{"compound": "tetragonal As2KPd2", "space_group": "I4/mmm", "method": "r²SCAN", "shear modulus of elasticity [GPa]": 18, "Young's modulus of elasticity [GPa]": 44}
{"compound": "tetragonal Cu2Ge2La", "space_group": "I4/mmm", "method": "GGA-PBE", "shear modulus of elasticity [GPa]": 50.9, "Young's modulus of elasticity [GPa]": 129}
{"compound": "elpasolite Cs2NaYBr6", "space_group": "Fm-3m", "method": "GGA-PBE", "shear modulus of elasticity [GPa]": 7.8, "Young's modulus of elasticity [GPa]": 20}
{"compound": "tetragonal RuTa2", "space_group": "I4/mmm", "method": "r²SCAN", "shear modulus of elasticity [GPa]": 82, "Young's modulus of elasticity [GPa]": 222}
{"compound": "tetragonal As2Au6Ba", "space_group": "P4/mmm", "method": "r²SCAN", "shear modulus of elasticity [GPa]": 12, "Young's modulus of elasticity [GPa]": 35}
{"compound": "CdZn3S4", "space_group": "Pmn21", "method": "r²SCAN", "shear modulus of elasticity [GPa]": 29, "Young's modulus of elasticity [GPa]": 77}
{"compound": "tetragonal B4Ce", "space_group": "P4/mbm", "method": "r²SCAN", "shear modulus of elasticity [GPa]": 176, "Young's modulus of elasticity [GPa]": 398}
{"compound": "monoclinic CdF4Pd", "space_group": "P21/c", "method": "r²SCAN", "shear modulus of elasticity [GPa]": 32, "Young's modulus of elasticity [GPa]": 87}